Calculated properties

1. CH3CHOH adsorbed on Mo(110) precovered with 1.7 C6H6 per nm², 1.75 nm² cell: r2SCAN+rVV10//rev-vdW-DF2 (remark: the same calculation in rev-vdW-DF2 missed its lab check on clean surfaces; the clean surface's cell may differ in width) change in adsorption energy from the clean surface (positive if weaker) 0.28 eV
2. ordered Hf0.5Zr0.5O2 (space group P-1), interstitial W (W_i), alloy with ordered site occupancies: HSE distance from the W atom to its nearest neighbour, O (charge -2) 2.09 Å
3. hexagonal boron nitride, complex formed by B-site Si and a B-on-N antisite (SiB–BN), at the measured lattice, charge +1, atom: N with 2 B at 1.45 to 1.46 Å and 1 Si at 1.70 Å, 1.6 Å from the defect: r2SCAN ΔSCF (remark: such values missed their lab check) core-level N 1s binding-energy shift (relative to the perfect crystal) 0.60 eV, initial-state part of the N 1s shift (relative to the perfect crystal) 0.86 eV, final-state (screening) part of the N 1s shift (relative to the perfect crystal) -0.26 eV
4. a-SiO2 surface at a coverage of 4.1 OH/nm², band of the rock of CH3 bonded to Si (mixed with the antisymmetric Si-C stretch of CH3 bonded to Si; the 3rd highest in wavenumber of 3 such; one mode per cell) at the reacting site after the step O-H* + SiMe3(NEt2) → O-SiMe2(NEt2)* + CH4, cell covering 1.5 square nanometres: rev-vdW-DF2 (remark: such values missed their lab check in r2SCAN+rVV10; one small patch, and a learned potential made the glass; the product may have lower forms) harmonic wavenumber 671 cm-1
5. hexagonal VN (vanadium nitride) (space group P-6m2), vacancy-mediated migration of Ge, substituting for V, as a complex with a vacant V site: PBEsol on r2SCAN geometries (remark: not checked against measurements; a structure wasn't relaxed in its final electronic state; activation energies built on it missed their lab check) migration barrier (within the (001) plane) 2.76 eV, upper bound on the migration barrier (in all three dimensions) 3.00 eV, top of the highest hop in which the guest moves (above the lowest guest-vacancy pair) 0.46 eV
6. short-circuited Ru(0001)/ZrO2(111)/Ru(0001) capacitor with a polar Pca2_1 film, 6 cation planes thick, hcp Ru strained to fit the film, abrupt single-domain model, polarization counted from cubic fluorite, with 1/2 N added for each outermost cation at its top interface, at the top electrode: LDA on r2SCAN+rVV10 geometries (remark: the same calculation in r2SCAN+rVV10 missed its lab check; includes any change in the interface's bonding) change in the electron barrier on polarization switching (pointing away from the electrode minus toward it) -0.12 eV
7. gas-phase abstraction Pt(MeCp)(CH3)3 + CF3 → Pt(cyclo[C(CH2)CHCHCHCH])(CH3)3 + CHF3: PW6B95-D3(BJ)//ωB97X-D3(BJ) (remark: the same calculation in ωB97M-V missed its lab check on activation energies) activation enthalpy at 298 K (from separated reactants, doublet path) 22.0 kJ/mol
8. the second intermediate in the aqueous cleavage of the Ta-N bond of TaO(OH)2-NHTaO(OH)2 (a cluster model of the oxidised surface of a nitride of Ta) by HF2⁻, 3 further explicit waters, etchant at 1 mol/L, a path on which the metal first binds the new group; at this point: with the bond whole and a new group other than water on the metal: B3LYP-D4/C-PCM Ta-N distance (bond to the leaving group) 2.231 Å
9. Si-doped AlP (F-43m, 7.6×10²⁰ cm⁻³, 3.12% of Al sites substituted), neutral dopants arranged periodically, fixed undoped r2SCAN cell, without spin-orbit interaction: TASK on r2SCAN geometries (remark: the same calculation in HSE06 missed its lab check) calculated change in the band gap on doping (between the host-like band edges) -0.066 eV
10. amorphous multicomponent oxide with In, Ga and Zn cations in a mole ratio of 3:2:1, In atom (bonded to 5 O at 2.08 to 2.20 Å), defect-free, melt-quenched sample 4: LAK on r2SCAN geometries (remark: such values missed their lab check, which had only other elements; a learned potential made the glass) quadrupole coupling C_Q of ¹¹⁵In 153 MHz
11. bare (10-10) surface of GaN, ordered monolayer of the thiol C11H24OS (R-SH → RS* + H*, R = 11-hydroxyundecyl, H* on a surface anion), areal density 3.04 nm⁻², 1-molecule supercell: rev-vdW-DF2 number of gauche bonds in the tails 0 per cell, mean number of bonds to the surface 1 per molecule, bond length from the molecule's S to the surface's Ga 2.25 Å
12. Zn-doped SiGe (F-43m, 7.3×10²⁰ cm⁻³, 3.12% of Si sites substituted), non-SOC calculation, ordered alloy host at its undoped r2SCAN lattice constants, periodic neutral impurity array: LAK on r2SCAN geometries (remark: the same calculation in HSE06 missed its lab check) optical effective mass (undoped host with as many holes in rigid bands) 0.363 m_e, unscreened plasma energy (undoped host with as many holes in rigid bands) 2.36 eV
13. amorphous In-Ga-Zn oxide (In:Ga:Zn = 1:1:2), Ga atom (bonded to 4 O; 3.24 Å from the defect) at an O vacancy holding two H (charge 0; as two H on metals; the missing O was bonded to 1 Ga and 2 Zn; nearest metals Ga at 1.9 Å, Zn at 1.9 Å, Zn at 2.1 Å, Zn at 3.1 Å and Ga at 3.3 Å): HSE06 on r2SCAN geometries (remark: such values missed their lab check; a learned potential made the glass) quadrupole coupling C_Q of ⁷¹Ga -7.2 MHz
14. reaction Ni(dmap)2* → Ni(dmap)* + dmap* on Al/Ni-terminated NiAl(110) precovered with 1.2 dmap per nm², 1.64 nm² cell, dmap: 1-dimethylamino-2-propoxide: r2SCAN+rVV10//rev-vdW-DF2 (remark: the same calculation in rev-vdW-DF2 missed its lab check on clean surfaces' barriers; the layer has a lower arrangement that the search missed; the search may have missed a lower arrangement of the layer; the clean surface was searched harder than the layer; DFT didn't follow the whole path; the clean surface's value is doubtful; it binds differently on the clean surface) energy of the transition state less that on the clean surface, both relative to the gas -0.44 eV
15. Pca21-phase ZrO2 with magnesium on 3.12% of its cation sites, 1.56% of its O sites vacant to compensate and a further 3.12% vacant without compensation, stress-free, one Zr31MgO61 SQS, monodomain, 1 = long axis, 3 = polarization direction with fluorite as the nonpolar reference: DFT-LDA (remark: not checked against measurements) elastic constant C11 366 GPa, elastic constant C22 375 GPa, elastic constant C33 360 GPa, elastic constant C23 131 GPa, elastic constant C13 128 GPa, elastic constant C12 154 GPa
16. 4H-SiC (space group P63mc), Ti on Si's site next to a vacancy of C, in its lowest form at each charge: HSE (remark: not checked against measurements) relaxation volume (charge +1, Fermi level at the valence band top) 0.8 Å³, relaxation volume (charge +1, Fermi level at the conduction band bottom) 1.2 Å³, slope of the formation energy with tensile biaxial strain in the (001) plane (charge +1, Fermi level at the valence band top) -57 meV/%, slope of the formation energy with tensile strain under uniaxial stress along [100] (charge +1, Fermi level at the valence band top, minimum over orientations) -47 meV/%, slope of the formation energy with tensile strain under uniaxial stress along [100] (charge +1, Fermi level at the valence band top, maximum over orientations) 27 meV/%
17. amorphous indium gallium oxide with an atomic In:Ga ratio of 1:2, Ga atom (bonded to 6 O; 3.73 Å from the defect) at an O vacancy (charge 0; the missing O was bonded to 1 In and 2 Ga; nearest metals Ga at 1.6 Å, In at 1.7 Å, Ga at 1.9 Å, Ga at 3.0 Å and Ga at 3.4 Å): r²SCAN (remark: such values missed their lab check; a learned potential made the glass) quadrupole coupling C_Q of ⁷¹Ga 6.7 MHz, field-gradient asymmetry η 0.81
18. excess Re atom in non-crystalline Ta4N, largest interstitial voids as initial sites, relaxed, arithmetic mean over sites: PBEsol on r2SCAN geometries (remark: the same calculation in r2SCAN missed its lab check; a learned potential made the glass; other atoms move most in some hops; single hops understate the barrier to diffusion) barrier of the easiest single hop 2.12 eV, solution energy at the easiest hop's saddle (against bulk Re) 2.03 eV
19. RP-phase Ba4Hf3O10, (001) film at -2% biaxial strain, space group Cmce, the ideal Ruddlesden-Popper cell's axes a ≤ b, single domain at 0 K and fixed strain: DFT-LDA (remark: not checked against measurements) mean static permittivity 28.3, static permittivity normal to the film 27.0, static permittivity along a 29.0, static permittivity along b 29.0, static permittivity along c 27.0
20. single Ge vacancy in the near-interface region of SiO2 on (001)-oriented Ge, Ge side of interface 1, depth 7.7 Å, site with 4 Ge neighbors, E_F = E_VBM of Ge, Ge reference: r²SCAN (remark: one site in one model; not converged with the cell's size; not checked against measurements) formation energy (charge +1) 3.46 eV, formation energy (charge 0) 3.00 eV, formation energy (charge -1) 2.83 eV, formation energy (charge -2) 2.80 eV, formation energy (charge -3) 3.32 eV
21. Al(N(CH3)2)3 adsorbed on Al-terminated RuAl(100) precovered with 6.2 CO per nm², 1.61 nm² of surface per periodic cell: r2SCAN+rVV10//rev-vdW-DF2 (remark: the same calculation in rev-vdW-DF2 missed its lab check on clean surfaces; an adsorbed state may be short-lived; it binds differently on the clean surface) change in adsorption energy from the clean surface (positive if weaker) 2.42 eV
22. amorphous multicomponent oxide with In, Ga and Zn cations in a mole ratio of 3:1:1, O atom (bonded to 2 In, 1 Ga and 1 Zn; 3.07 Å from the defect) at an O vacancy (charge +2; the missing O was bonded to 3 In and 1 Zn; nearest metals In at 2.5 Å, In at 2.6 Å, Zn at 2.7 Å, In at 2.9 Å and In at 3.4 Å): LAK on r2SCAN geometries (remark: such values missed their lab check; a learned potential made the glass) quadrupole coupling C_Q of ¹⁷O 1.92 MHz
23. the reaction CH3CH2CH2CH2* → CH3CH2CH2CH* + H* on Ir(100): harmonic transition-state theory on optB88-vdW//rev-vdW-DF2 (remark: the same calculation in rev-vdW-DF2 missed its lab check on barriers) log10 of the forward rate constant in s⁻¹ (200 °C) 11.1, log10 of the forward rate constant in s⁻¹ (300 °C) 11.5, log10 of the forward rate constant in s⁻¹ (400 °C) 11.8, log10 of the backward rate constant in s⁻¹ (300 °C, per site at unit coverages) 7.7
24. amorphous multicomponent oxide with In, Ga and Zn cations in a mole ratio of 4:1:1, Zn atom (bonded to 4 O at 1.84 to 2.05 Å), defect-free, melt-quenched sample 6: r2SCAN with semicore states (remark: such values missed their lab check; a learned potential made the glass) quadrupole coupling C_Q of ⁶⁷Zn -29.6 MHz